Within r2SCAN, GaRh3Si4Y2 (P-4m2, tetragonal) is found to have a width of hyperbolic range of 0.00 eV and a mean interband ε2 from 800 to 2500 nm of 32.
Cs2F6HgSr (Fm-3m, cubic) was studied in r2SCAN, where its calculated least direct gap with spin-orbit coupling equals 4.27 eV.
Within r2SCAN + spin-orbit coupling, C11H11N3O7 (P-1, triclinic) is found to have a valence spin splitting of 0.00 meV, a valence spin splitting coefficient α of 0.00 eV Å, a conduction spin splitting of 0.00 meV and a conduction spin splitting coefficient α of 0.00 eV Å.
Within r2SCAN, Cd2O8OsU (Cmmm, orthorhombic) is found to have an electrons per atom (filled shells, Cd 4d) of 9.9, a band centre from the valence band top (filled shells, Cd 4d) of -7.80 eV, an electrons per atom (filled shells, U 6d) of 1.6, a band centre from the valence band top (filled shells, U 6d) of -4.87 eV, an electrons per atom (filled shells, U 5f) of 2.5 and a band centre from the valence band top (filled shells, U 5f) of -3.21 eV.
Within r2SCAN+U, Cu2Cr2O7 (Fdd2) is found to have a quadrupole coupling size (Cr) of 17.4 MHz and a highest NQR line (Cr) of 9.52 MHz.
Within r2SCAN, C3Ta2Ti (Immm, orthorhombic) is found to have a reflectance (450 nm) of 31 %, a reflectance (550 nm) of 32 %, a reflectance (633 nm) of 43 % and a reflectance (650 nm) of 45 %.
Within HSE06, Cu2Na2Se4Zr (C2/m, monoclinic) is found to have a calculated least direct gap of 0.39 eV, a calculated band gap with spin-orbit coupling of 0.36 eV and a calculated least direct gap with spin-orbit coupling of 0.36 eV.
Within r2SCAN shifted to the HSE06 gap, Li5NpO6 (C2/m) is found to have a refractive index at long wavelengths of 2.05, an electronic permittivity of 4.21, a refractive index at 589 nm of 2.13, a birefringence at long wavelengths of 0.026, a birefringence at 589 nm of 0.030 and a Abbe number of 17.
Cs2RbTlF4 (P2/m) was studied in r2SCAN, where its electron density of states mass equals 0.71 m_e, its effective density of conduction states at 300 K equals 1.5e+19 per cm³, its distance to the next conduction band equals 0.79 eV, its hole mass equals 2.9 m_e, its hole density of states mass equals 3.6 m_e and its effective density of valence states at 300 K equals 1.7e+20 per cm³.
Within r2SCAN+rVV10, AuBi2Sb2Sr4 (C2/m, monoclinic) is found to have a bulk modulus of 35 GPa.
BiO4Pd2 (I41/a, tetragonal) was studied in r2SCAN, where its quadrupole coupling size (O) equals 2.83 MHz and its highest NQR line (O) equals 0.769 MHz.
AsLa6P2Te3 (C2/m, monoclinic) was studied in r2SCAN+rVV10, where its permittivity at 633 nm (ε1) equals 6.7 and its permittivity at 633 nm (ε2) equals 1.5.
Within r2SCAN, Ir2Sc3Zn (Cmmm, orthorhombic) is found to have a volume of 17.1 Å³ per atom.
Rh2MnPb (Fm-3m) was studied in r2SCAN, where its plasma frequency equals 4.64 eV, its rms Fermi velocity equals 6.39 ×10⁵ m/s, its resistivity times mean free path equals 15.8 ×10⁻¹⁶ Ω m² and its spin polarisation of current equals 80 %.
Mg2Mn3O8 (C2/m, monoclinic) was studied in r2SCAN+U, where its mean electron effective mass equals 3.70 electron masses.
BaPo3Sr2 (P-3m1, trigonal) was studied in r2SCAN shifted to the HSE06 gap + spin-orbit coupling, where its calculated onset above band gap equals 0.46 eV, its onset of direct absorption at 10 per μm equals 2.19 eV, its direct absorption at 589 nm equals 8.4 per μm and its efficiency of an ideal solar cell 0.5 μm thick by direct absorption equals 19.1 %.